| crystal | symmetry | system | theory | result | experiment |
|---|---|---|---|---|---|
| (171) La2Bi2Ti3O12 surface | Aea2, #41 | - | DFT-r2SCAN | surface energy 1.07 J m-2 | - |
| La2AlBr3 | P-3m1, #164 | - | DFT-r2SCAN | minimum plasma frequency over all directions 0.01 eV; maximum directional plasma frequency ωp,max 2.59 eV; ħω_p,a 2.59 eV; plasma frequency along the b axis 2.59 eV; plasma frequency ωp along c 0.01 eV; rms Fermi velocity 3.13 10⁵ m/s | - |
| CoFe2Se2S | Pmmn, #59 | - | DFT-r2SCAN | shear modulus 16 GPa; Young's modulus E 37 GPa | - |
| CdTa2N4 | Fd-3m, #227 | - | DFT-r2SCAN | high-frequency dielectric constant ε∞ (r2SCAN) 10.43 | - |
| Bi2MoTe2 | R-3m, #166 | - | r2SCAN+rVV10 | cell volume per atom 30.8 Å³/atom | - |
| aluminum nitride | Pnnm, #58 | wavelength: 193, thickness: 2000, diameter: 80, bias: 5, gap: HSE06, bands: semilocal | HSE06, without spin-orbit coupling | calculated photodiode band gap 5.43 eV | - |
| MgRhIn | P42/mmc | - | DFT-r2SCAN | shear modulus 50 GPa; Young's modulus E 128 GPa | - |
| tungstic oxide | P6_3, #173 | - | r2SCAN+U | formation energy from the elements -2.19 eV/atom | WO3 (yellow, P21/c): formation enthalpy = -200.8 kcal/mol (298 K) |